DFT results

r2SCAN+rVV10 predicts that a freestanding (001)-oriented ZrO2 thin film 12 cation layers thick, cut from the ferroelectric orthorhombic Pca2_1 phase (polar c axis, F⁻ adsorption on the positive face and F-for-O substitution on the negative face, 1 of each per 27 Å² surface cell) (remark: not checked against measurements) has a relative polar displacement (film center/bulk, along P_bulk) of 108 %, an abs. IP polar displacement, cations vs. anions, film center of 0.003 Å and a polar displacement Δz (cation minus anion) in the central layers of the slab, toward the positive surface of 0.313 Å.

r2SCAN+rVV10 gives a free-standing (101) film of 8 cation layers cut from polar orthorhombic (Pca21) HfO2 (polar axis c, with 1 × (Cl⁻ added on the positive face and H⁺ added on the negative face) per 36 Å² cell) (remark: not checked against measurements) a relative polar displacement (film center/bulk, along P_bulk) of 107 %, an abs. IP polar displacement, cations vs. anions, film center of 0.210 Å and a polar displacement Δz (cation minus anion) in the central layers of the slab, toward the positive surface of 0.226 Å.